Calculated properties

Experiment gives SiO2 (phase not stated) an electron affinity of 0.9 eV. We ran r²SCAN on the rutile-type silicon(IV) oxide (110) surface (15.0 Å thick layer) and found that its electron affinity (EA) is 3.9 eV.